First-principles data

At the HSE06 ΔSCF on r2SCAN+rVV10 geometries level, an O atom (in a molecule with no bond to the surface; bonded to H and C; donating an H bond to O) of intact adsorbed acetylacetone (enol) on amorphous SiO2 with 4.1 OH per nm² (coverage 0.69 per nm²) (remark: not checked against measurements; one small patch, and a learned potential made the glass; the surface is metastable, as it has a lower form) shows a core-level O 1s binding-energy shift (relative to O bonded to H and C in gaseous Hacac) of 0.09 eV. According to PBE0-D3(BJ)//ωB97X-D3(BJ), the gas-phase ion-pair formation e⁻ + GaMePh → GaMe⁺ + Ph⁻ + e⁻ (remark: not checked against measurements) has a thermochemical threshold energy at 0 K of 8.68 eV. According to HSE06 on r2SCAN geometries, a Ga atom (bonded to 4 O; 2.73 Å from the defect) at an O vacancy (charge +2; the missing O was bonded to 1 In, 1 Ga and 2 Zn; nearest metals Zn at 1.6 Å, In at 2.3 Å, Zn at 2.3 Å, Ga at 2.7 Å and In at 3.4 Å) in a-InGaZnO4 (cooling rate 270 K/ps) (remark: such values missed their lab check; a learned potential made the glass) has a quadrupole coupling C_Q of ⁷¹Ga of -22.2 MHz. According to r2SCAN+rVV10, the reaction C6H13S* + H2 → HexSH + H* at a full inhibitor layer of hexanethiol (bound by HexSH → C6H13S* + ½ H2; 5.7 per nm²) on Ru (0001), bare (1.57 nm² cell) (remark: this method missed its lab check on layers' densities and losses) has a reaction energy (from the separated reactants to the adsorbed products) of 0.80 eV, a reaction energy (from the separated reactants to the separated products) of 2.20 eV, a reaction energy (from the separated reactants to the separated products, with the surface annealed) of 2.05 eV and a desorption energy of the gaseous product of 1.40 eV. According to transition-state theory on optB88-vdW//r2SCAN+rVV10, the reaction F* + HfCl4 → Cl* + HfFCl3 on amorphous Al2O3 with 7.2 F per nm² (1.11 nm² cell, gas at 10 Pa) (remark: r2SCAN+rVV10 missed its lab check on sticking probabilities; a higher saddle may lie on the way; a lower path may exist; includes a rearrangement of the surface; one patch of a glass that a learned potential made; other bonds change too; the saddle may be that of another motion; the slab has a lower form; with estimated vibrations) has a Arrhenius activation energy of the reaction from the adsorbed state (250 °C) of 0.75 eV and a log10 of the rate constant of the reaction from the adsorbed state in s⁻¹ (250 °C) of 5.7. At the DD-r2SCAN level, interstitial B in monoclinic HfO2 [P21/c] (net spin 0 μB at charge +1 and 1 μB at charge 0) (remark: one charge is never the lowest (negative U); such values missed their lab check) shows a relaxation energy (charge +1, from the geometry of charge 0) of 1.55 eV, a Huang Rhys factor (charge +1, from the geometry of charge 0) of 37, an effective phonon energy (charge +1, along the +1/0 configuration coordinate) of 38 meV and an effective phonon energy (charge 0, along the +1/0 configuration coordinate) of 37 meV. According to PBE0-D3(BJ)//ωB97X-D3(BJ), the product-side complex on the gas-phase ligand-exchange pathway from SiHCl3 + AlH3 to SiH2Cl2 + AlH2Cl (singlet) (remark: not checked against measurements) has an enthalpy at 298 K relative to the separated reactants of -104.6 kJ/mol. At the ωB97M-V//ωB97X-D3(BJ) level, the gas-phase dissociation BMe2(NHMe) → BMe(NHMe) + CH3 (remark: not checked against measurements) shows a bond dissociation energy at 0 K of 4.46 eV.